Calculated properties

crystal; case; method; calculated minimum direct band gap [eV]
BaZrN2; (100)-oriented film, ca. 10 Å thick, outermost barium exchanged for strontium; sX-LDA; 1.672